First-principles data

At the HSE06 on r2SCAN+rVV10 geometries level, a free-standing (010) slab of antipolar orthorhombic (Pbca) Hf$_{0.5}$Zr$_{0.5}$O$_2$ with 4 cation layers (indexed on a 10.0 × 5.2 × 5.1 Å cell, Hf and Zr in alternate planes, bare) (remark: not checked against measurements; it may have no barrier to the lower form; only metastable) shows a surface energy (mean of both faces) of 1.6 J/m², an energy relative to the bulk monoclinic (P21/c) phase of 690.8 meV per cation and a magnitude of the difference between its faces' vacuum levels of 0.02 eV.
According to r2SCAN+rVV10, a free-standing (001) slab of antipolar orthorhombic (Pbca) HfO$_2$ with 6 cation layers (indexed on a 10.0 × 5.2 × 5.0 Å cell, bare) (remark: not checked against measurements; it may have no barrier to the lower form; only metastable) has a surface energy (mean of both faces) of 2.2 J/m², an energy relative to the bulk monoclinic (P21/c) phase of 622.0 meV per cation, an energy above the lowest structure found for this film of 43 meV per cation and a magnitude of the difference between its faces' vacuum levels of 0.00 eV.